- an O vacancy with added 2 H near the interface of amorphous Al2O3 on amorphous InGa3Zn2O8, 1.1 Å into the amorphous InGa3Zn2O8 from interface 1: HSE (remark: one site in one model; a lower structure may be missing; the passivant doesn't stay bonded at the defect; includes a wider rearrangement of the stack; not checked against measurements) Eb (positive = bound) vs. 2 isolated interstitial H atoms 5.5 Å into a-InGa₃Zn₂O₈, EF at the VBM of a-InGa₃Zn₂O₈ -1.38 eV, EB (bound if positive) relative to 2 separate interstitial H atoms at 5.5 Å in a-InGa₃Zn₂O₈, for EF = E_midgap(a-InGa₃Zn₂O₈) -1.38 eV
- clean (111) facet of Cu, reaction BuCCH → C6H9* + H* (by C-H scission; BuCCH = 1-hexyne), 0.88 nm² supercell, gas pressure 10 Pa: transition-state theory on optB88-vdW//r²SCAN+rVV10 (remark: r2SCAN+rVV10 missed its lab check on sticking probabilities) Arrhenius activation energy Ea with the adsorbed state as initial state, T = 250 °C 1.48 eV, log10 of the first-order rate constant for reaction of the adsorbed species, in s⁻¹, at 250 °C 0.0, log10 of the backward rate constant (s⁻¹) at 250 °C 2.7, log10 of the probability of reaction per gas-surface collision at 250 °C -5.0